{"compound": "trigonal ZrMoSe₂Te₂", "space_group": "P3m1, #156", "method": "rVV10", "second-order elastic constant C33 [GPa]": 47.90, "second-order elastic constant C44 [GPa]": 17.03, "Poisson's ratio (Hill)": 0.245}